Calculated properties

compound; symmetry; functional; V/N [Å^3/atom]
W3TcSi8; No. 63; r²SCAN; 13
HgSn15S16; Cmc21; r²SCAN+rVV10; 25
LiGdGe30Te24Se8; P1; r²SCAN+rVV10; 26
PbHf7O16; No. 1; r²SCAN; 11